* monoclinic InGa₃N₄ (010) [wurtzite (11-20)]/tetragonal CsAgO (100) junction: r2SCAN+rVV10 ideal work of separation (W_sep) 0.44 J/m^2, d_min (film–substrate) 2.07 Å, interfacial dipole energy 1.61 eV
* monoclinic HfSe₃ (101)/orthorhombic HfGeTe₄ (010) junction: r2SCAN+rVV10 ideal work of separation (W_sep) 0.19 J/m^2, d_min (film–substrate) 3.00 Å, interfacial dipole energy 0.36 eV
* hexagonal YSi₂ (101̄0)/orthorhombic RuP₂ (101) junction: r2SCAN+rVV10 (remark: this method failed a lab check: work of separation) ideal work of separation (W_sep) 2.52 J/m^2
* P-1 HfZrO4(101) [baddeleyite (-101)] on I4/mcm BaTe2(112): r2SCAN+rVV10 ideal work of separation (W_sep) 1.10 J/m^2, d_min (film–substrate) 2.52 Å, interfacial dipole energy -0.03 eV
* Pnma SrCaSi(100) on Cmcm MgTi2O5(001): r2SCAN+rVV10 ideal work of separation (W_sep) 1.21 J/m^2, d_min (film–substrate) 2.24 Å, interfacial dipole energy -1.90 eV
* hexagonal WSe₂ (0001)/tetragonal SnF₄ (001) junction: r2SCAN+rVV10 ideal work of separation (W_sep) 0.24 J/m^2, d_min (film–substrate) 3.09 Å, interfacial dipole energy -2.00 eV
* orthorhombic Ir₂Si (001)/trigonal CaCd₂As₂ (0001) junction: r2SCAN+rVV10 (remark: this method failed a lab check: work of separation) ideal work of separation (W_sep) 1.92 J/m^2
* hexagonal Ta₃AlC₂ (0001)/orthorhombic ZrTe₅ (010) junction: r2SCAN+rVV10 ideal work of separation (W_sep) 2.09 J/m^2, d_min (film–substrate) 2.68 Å, Φ(Ta₃AlC₂) − Φ(ZrTe₅) 0.58 eV
* Fdd2 TiP2S6(100) on I4/mmm Cs2HgO2(110): r2SCAN+rVV10 ideal work of separation (W_sep) 0.20 J/m^2, d_min (film–substrate) 1.73 Å, interfacial dipole energy 1.48 eV
* rhombohedral ScCl₃ (0001)/hexagonal WS₂ (0001) junction: r2SCAN+rVV10 ideal work of separation (W_sep) 0.23 J/m^2, d_min (film–substrate) 3.47 Å, interfacial dipole energy -0.04 eV
* orthorhombic CaAg (111)/hexagonal V₂AlC (0001) junction: r2SCAN+rVV10 ideal work of separation (W_sep) 2.45 J/m^2, d_min (film–substrate) 2.63 Å, Φ(CaAg) − Φ(V₂AlC) -1.75 eV
* cubic Ir (111)/hexagonal Hf (0001) junction: r2SCAN+rVV10 ideal work of separation (W_sep) 6.26 J/m^2, d_min (film–substrate) 2.53 Å, Φ(Ir) − Φ(Hf) 0.97 eV
* P63/mmc Ti2AlC(0001) on I4/mmm Ba4Sb2O(001): r2SCAN+rVV10 (remark: this method failed a lab check: work of separation) ideal work of separation (W_sep) 1.40 J/m^2
* cubic Fe₃Si (110)/cubic La₂Zr₂O₇ (110) junction: r2SCAN+rVV10 (remark: this method failed a lab check: work of separation) ideal work of separation (W_sep) 0.89 J/m^2
* tetragonal BiOF (001)/rhombohedral MgCN₂ (011̄2) junction: r2SCAN+rVV10 ideal work of separation (W_sep) 0.58 J/m^2, d_min (film–substrate) 2.05 Å, interfacial dipole energy -0.57 eV
* tetragonal AgAlS₂ (110)/tetragonal BaTe₂ (101) junction: r2SCAN+rVV10 ideal work of separation (W_sep) 0.62 J/m^2, d_min (film–substrate) 2.60 Å, interfacial dipole energy 1.20 eV
* tetragonal TiAl₃ (101)/orthorhombic V₂C (110) junction: r2SCAN+rVV10 ideal work of separation (W_sep) 4.91 J/m^2, d_min (film–substrate) 2.46 Å, Φ(TiAl₃) − Φ(V₂C) 0.66 eV
* monoclinic MoTe₂ (001)/cubic ThP (100) junction: r2SCAN+rVV10 ideal work of separation (W_sep) 0.89 J/m^2, d_min (film–substrate) 3.13 Å, Φ(MoTe₂) − Φ(ThP) 1.77 eV
* In(101) on LiYF4(101) (scheelite structure): r2SCAN+rVV10 (remark: this method failed a lab check: a work of adhesion's change between two substrates) separation work 0.29 J/m^2, work of adhesion (capped at twice the metal surface energy) 0.29 J/m^2, contact angle (CA) 116 °
* hexagonal Ti₂AlC (0001)/cubic BaNbO₃ (100) junction: r2SCAN+rVV10 ideal work of separation (W_sep) 2.69 J/m^2, d_min (film–substrate) 2.08 Å, Φ(Ti₂AlC) − Φ(BaNbO₃) 2.40 eV
* P6/mmm YbSi2(11-20) on Fd-3m ScNi2(111): r2SCAN+rVV10 ideal work of separation (W_sep) 3.39 J/m^2, d_min (film–substrate) 2.22 Å, Φ(YbSi₂) − Φ(ScNi₂) -0.72 eV
* In (101)/MoC (101̄0) (tungsten carbide structure) interface: r2SCAN+rVV10 separation work 2.08 J/m^2, work of adhesion (capped at twice the metal surface energy) 1.03 J/m^2, contact angle (CA) 0 °, interface spacing 2.14 Å
* P4/mmm FePt(100) on P21/c LaTaO4(001): r2SCAN+rVV10 (remark: this method failed a lab check: work of separation) ideal work of separation (W_sep) 1.22 J/m^2
* trigonal CaO₂H₂ (0001)/orthorhombic Zn₂SnO₄ (101) [spinel (111)] junction: r2SCAN+rVV10 ideal work of separation (W_sep) 1.00 J/m^2, d_min (film–substrate) 1.68 Å, interfacial dipole energy -3.01 eV
* cubic LiF (100)/cubic AgCl (100) junction: r2SCAN+rVV10 ideal work of separation (W_sep) 0.33 J/m^2, d_min (film–substrate) 2.84 Å, interfacial dipole energy -0.83 eV
* Ag (111)/BaO-terminated BaZrO₃ (001) (cubic perovskite structure) interface: r2SCAN+rVV10 (remark: this method failed a lab check: a work of adhesion's change between two substrates) separation work 0.59 J/m^2, work of adhesion (capped at twice the metal surface energy) 0.59 J/m^2, contact angle (CA) 122 °
* hexagonal Ti₃SiC₂ (0001)/rhombohedral Bi₄Se₃ (0001) junction: r2SCAN+rVV10 ideal work of separation (W_sep) 3.20 J/m^2, d_min (film–substrate) 2.48 Å, Φ(Ti₃SiC₂) − Φ(Bi₄Se₃) -0.22 eV
* Cu3Au(111) on PbWO4(101) (scheelite structure): r2SCAN+rVV10 (remark: this method failed a lab check: a work of adhesion's change between two substrates) separation work 0.59 J/m^2, work of adhesion (capped at twice the metal surface energy) 0.59 J/m^2, contact angle (CA) 130 °
* orthorhombic InGaN₂ (010) [wurtzite (10-10)]/rhombohedral Ba₃P₂O₈ (0001) junction: r2SCAN+rVV10 ideal work of separation (W_sep) 0.74 J/m^2, d_min (film–substrate) 2.33 Å, interfacial dipole energy 2.27 eV
* cubic LaPb₃ (110)/hexagonal LaGa₂ (101̄1) junction: r2SCAN+rVV10 ideal work of separation (W_sep) 1.41 J/m^2, d_min (film–substrate) 2.75 Å, Φ(LaPb₃) − Φ(LaGa₂) 0.20 eV
* monoclinic InNbO₄ (110)/rhombohedral InF₃ (101̄4) junction: r2SCAN+rVV10 ideal work of separation (W_sep) 2.24 J/m^2, d_min (film–substrate) 2.09 Å, interfacial dipole energy -2.94 eV
* monoclinic AlGa₃N₄ (010) [wurtzite (11-20)]/orthorhombic MgNb₂O₆ (100) junction: r2SCAN+rVV10 ideal work of separation (W_sep) 1.62 J/m^2, d_min (film–substrate) 1.90 Å, interfacial dipole energy 1.81 eV